{"compound": "AlSc4N5", "space_group": "No. 87", "method": "GGA-PBEsol", "shear modulus (Hill average) [GPa]": 161.0, "Young's modulus (Hill average) [GPa]": 387.5, "elastic constant C11 [GPa]": 421.7, "elastic constant C12 [GPa]": 120.0, "elastic constant C13 [GPa]": 116.6}
{"compound": "SbSe2", "space_group": "No. 12", "method": "r2SCAN+D3(BJ)", "remark": "doubtful", "electron effective mass [electron masses]": 0.30}
{"compound": "TiSiC2", "space_group": "No. 26", "method": "PBEsol+DMFT", "largest lasting moment of a d shell in the paramagnet [μB]": 0.000, "largest instantaneous moment of a d shell [μB]": 1.448}
{"compound": "Mg2TiCd", "space_group": "No. 123", "method": "r²SCAN", "calculated band gap [eV]": 0.00}